Calculations on In0.3125Ga0.6875As/In0.625Al0.375P on In0.25Ga0.75As(001) with HSE06 + spin-orbit coupling yield a valence band step from In$_{0.625}$Al$_{0.375}$P to In$_{0.3125}$Ga$_{0.6875}$As of 0.664 eV and a calculated band gap of In$_{0.3125}$Ga$_{0.6875}$As of 0.809 eV. With HSE06 + spin-orbit coupling, we obtain for the Al$_{0.8125}$Ga$_{0.1875}$As$_{0.3125}$P$_{0.6875}$/ZnSe heterojunction, pseudomorphic on Ge(110) a valence band step from ZnSe to Al$_{0.8125}$Ga$_{0.1875}$As$_{0.3125}$P$_{0.6875}$ of 0.406 eV, a calculated band gap of Al$_{0.8125}$Ga$_{0.1875}$As$_{0.3125}$P$_{0.6875}$ of 1.98 eV and a calculated band gap of ZnSe of 2.32 eV. With a dielectric-dependent hybrid + spin-orbit coupling, we obtain for PbTiO3/CaHfO3 on Ba0.5Pb0.5TiO3(001) a valence band step from CaHfO$_3$ to PbTiO$_3$ of 1.45 eV, a calculated band gap of PbTiO$_3$ of 2.42 eV and a calculated band gap of CaHfO$_3$ of 6.72 eV. With a dielectric-dependent hybrid + spin-orbit coupling, we obtain for the NaSbO$_3$/PbTiO$_3$ heterojunction, pseudomorphic on LSAT(001) a valence band step from PbTiO$_3$ to NaSbO$_3$ of -2.21 eV, a calculated band gap of NaSbO$_3$ of 3.64 eV and a calculated band gap of PbTiO$_3$ of 2.30 eV. With HSE06 + spin-orbit coupling, we obtain for the In$_{0.4375}$Al$_{0.5625}$P/Ge heterojunction, pseudomorphic on Ge(110) a valence band step from Ge to In$_{0.4375}$Al$_{0.5625}$P of -1.38 eV, a calculated band gap of In$_{0.4375}$Al$_{0.5625}$P of 2.20 eV and a calculated band gap of Ge of 0.716 eV. With a dielectric-dependent hybrid + spin-orbit coupling, we obtain for the K$_{0.5}$Na$_{0.5}$NbO$_3$/AgTa$_{0.25}$Nb$_{0.75}$O$_3$ heterojunction, pseudomorphic on K$_{0.5}$Na$_{0.5}$NbO$_3$(001) a valence band step from AgTa$_{0.25}$Nb$_{0.75}$O$_3$ to K$_{0.5}$Na$_{0.5}$NbO$_3$ of -0.649 eV, a calculated band gap of K$_{0.5}$Na$_{0.5}$NbO$_3$ of 3.07 eV and a calculated band gap of AgTa$_{0.25}$Nb$_{0.75}$O$_3$ of 2.44 eV. Calculations on the Ge/GaAs$_{0.6875}$Sb$_{0.3125}$ heterojunction, pseudomorphic on Ge(110) with HSE06 + spin-orbit coupling yield a valence band step from GaAs$_{0.6875}$Sb$_{0.3125}$ to Ge of 0.121 eV, a calculated band gap of Ge of 0.716 eV and a calculated band gap of GaAs$_{0.6875}$Sb$_{0.3125}$ of 0.940 eV. With a dielectric-dependent hybrid + spin-orbit coupling, we obtain for the β-Al$_{0.25}$In$_{0.25}$Ga$_{1.5}$O$_3$/β-AlIn$_{0.5}$Ga$_{0.5}$O$_3$ heterojunction, pseudomorphic on β-Al$_{0.25}$In$_{0.25}$Ga$_{1.5}$O$_3$(010) (remark: this method failed a lab check: barrier for holes) a valence band step from β-AlIn$_{0.5}$Ga$_{0.5}$O$_3$ to β-Al$_{0.25}$In$_{0.25}$Ga$_{1.5}$O$_3$ of 0.0803 eV. Calculations on Al0.6875Ga0.3125N/GaN on GaN(0001) with HSE06 + spin-orbit coupling (remark: this method failed a lab check: barrier for holes) yield a valence band step from GaN to Al$_{0.6875}$Ga$_{0.3125}$N of -0.410 eV. With a dielectric-dependent hybrid + spin-orbit coupling, we obtain for the SrZrO$_3$/PbZr$_{0.5}$Ti$_{0.5}$O$_3$ heterojunction, pseudomorphic on SrZrO$_3$(001) a valence band step from PbZr$_{0.5}$Ti$_{0.5}$O$_3$ to SrZrO$_3$ of -1.31 eV, a calculated band gap of SrZrO$_3$ of 5.93 eV and a calculated band gap of PbZr$_{0.5}$Ti$_{0.5}$O$_3$ of 3.13 eV. With HSE06 + spin-orbit coupling, we obtain for the Ge/GaAs heterojunction, pseudomorphic on Ge(110) a valence band step from GaAs to Ge of 0.582 eV, a calculated band gap of Ge of 0.716 eV and a calculated band gap of GaAs of 1.31 eV. As measured, the interface of Ge with GaAs has a valence band offset of 0.55 eV (in size, film, (100) face, Ga-rich c(8x2) GaAs substrate, 22 A epitaxial Ge, XPS). Calculations on the MgSe/In$_{0.4375}$Al$_{0.5625}$P heterojunction, pseudomorphic on In$_{0.3125}$Ga$_{0.6875}$As(110) with HSE06 + spin-orbit coupling yield a valence band step from In$_{0.4375}$Al$_{0.5625}$P to MgSe of -1.25 eV, a calculated band gap of MgSe of 3.50 eV and a calculated band gap of In$_{0.4375}$Al$_{0.5625}$P of 2.06 eV. Calculations on the AgNbO$_3$/NaSbO$_3$ heterojunction, pseudomorphic on Ca$_{0.5}$Pb$_{0.5}$Zr$_{0.5}$Ge$_{0.5}$O$_3$(001) with a dielectric-dependent hybrid + spin-orbit coupling yield a valence band step from NaSbO$_3$ to AgNbO$_3$ of 1.43 eV, a calculated band gap of AgNbO$_3$ of 2.26 eV and a calculated band gap of NaSbO$_3$ of 3.12 eV. With a dielectric-dependent hybrid + spin-orbit coupling, we obtain for the NaSbO$_3$/PbTi$_{0.75}$Ge$_{0.25}$O$_3$ heterojunction, pseudomorphic on CaTi$_{0.75}$Ge$_{0.25}$O$_3$(001) a valence band step from PbTi$_{0.75}$Ge$_{0.25}$O$_3$ to NaSbO$_3$ of -2.43 eV, a calculated band gap of NaSbO$_3$ of 4.06 eV and a calculated band gap of PbTi$_{0.75}$Ge$_{0.25}$O$_3$ of 2.33 eV. With HSE06 + spin-orbit coupling, we obtain for the In$_{0.125}$Al$_{0.75}$Ga$_{0.125}$N/AlN heterojunction, pseudomorphic on AlN(10$\bar{1}$0) (remark: this method failed a lab check: barrier for holes) a valence band step from AlN to In$_{0.125}$Al$_{0.75}$Ga$_{0.125}$N of 0.477 eV. Calculations on the GaAs$_{0.6875}$P$_{0.3125}$/Ge heterojunction, pseudomorphic on Ge(110) with HSE06 + spin-orbit coupling yield a valence band step from Ge to GaAs$_{0.6875}$P$_{0.3125}$ of -0.671 eV, a calculated band gap of GaAs$_{0.6875}$P$_{0.3125}$ of 1.51 eV and a calculated band gap of Ge of 0.716 eV. With a dielectric-dependent hybrid + spin-orbit coupling, we obtain for the SrSnO$_3$/PbTiO$_3$ heterojunction, pseudomorphic on KTaO$_3$(001) a valence band step from PbTiO$_3$ to SrSnO$_3$ of -1.80 eV, a calculated band gap of SrSnO$_3$ of 4.52 eV and a calculated band gap of PbTiO$_3$ of 2.37 eV. With HSE06 + spin-orbit coupling, we obtain for the GaAs$_{0.8125}$Sb$_{0.1875}$/MgS heterojunction, pseudomorphic on GaAs(110) a valence band step from MgS to GaAs$_{0.8125}$Sb$_{0.1875}$ of 3.00 eV, a calculated band gap of GaAs$_{0.8125}$Sb$_{0.1875}$ of 1.04 eV and a calculated band gap of MgS of 4.53 eV. With a dielectric-dependent hybrid + spin-orbit coupling, we obtain for the NaTa$_{0.25}$Sb$_{0.75}$O$_3$/AgNbO$_3$ heterojunction, pseudomorphic on GdScO$_3$(001) a valence band step from AgNbO$_3$ to NaTa$_{0.25}$Sb$_{0.75}$O$_3$ of -1.30 eV, a calculated band gap of NaTa$_{0.25}$Sb$_{0.75}$O$_3$ of 3.91 eV and a calculated band gap of AgNbO$_3$ of 2.27 eV. With a dielectric-dependent hybrid + spin-orbit coupling, we obtain for the PbSn$_{0.75}$Ti$_{0.25}$O$_3$/CaHfO$_3$ heterojunction, pseudomorphic on PbSn$_{0.75}$Ti$_{0.25}$O$_3$(001) a valence band step from CaHfO$_3$ to PbSn$_{0.75}$Ti$_{0.25}$O$_3$ of 0.817 eV, a calculated band gap of PbSn$_{0.75}$Ti$_{0.25}$O$_3$ of 3.45 eV and a calculated band gap of CaHfO$_3$ of 6.63 eV. With HSE06 + spin-orbit coupling, we obtain for AlAs0.625P0.375/Hg0.5Zn0.5S on Ge(110) a valence band step from Hg$_{0.5}$Zn$_{0.5}$S to AlAs$_{0.625}$P$_{0.375}$ of 0.513 eV, a calculated band gap of AlAs$_{0.625}$P$_{0.375}$ of 1.99 eV and a calculated band gap of Hg$_{0.5}$Zn$_{0.5}$S of 1.57 eV. Calculations on KNbO3/La0.5Bi0.5LuO3 on PbSnO3(001) with a dielectric-dependent hybrid + spin-orbit coupling yield a valence band step from La$_{0.5}$Bi$_{0.5}$LuO$_3$ to KNbO$_3$ of -0.633 eV, a calculated band gap of KNbO$_3$ of 2.75 eV and a calculated band gap of La$_{0.5}$Bi$_{0.5}$LuO$_3$ of 3.89 eV. Calculations on β-Ga2O3/β-Al0.75In0.25GaO3 on β-Al0.25Ga1.75O3(−201) with a dielectric-dependent hybrid + spin-orbit coupling (remark: this method failed a lab check: barrier for holes) yield a valence band step from β-Al$_{0.75}$In$_{0.25}$GaO$_3$ to β-Ga$_2$O$_3$ of -0.0661 eV. Calculations on the Y$_{0.5}$Bi$_{0.5}$ScO$_3$/BiGaO$_3$ heterojunction, pseudomorphic on SrTiO$_3$(001) with a dielectric-dependent hybrid + spin-orbit coupling yield a valence band step from BiGaO$_3$ to Y$_{0.5}$Bi$_{0.5}$ScO$_3$ of 0.00328 eV, a calculated band gap of Y$_{0.5}$Bi$_{0.5}$ScO$_3$ of 4.16 eV and a calculated band gap of BiGaO$_3$ of 3.19 eV.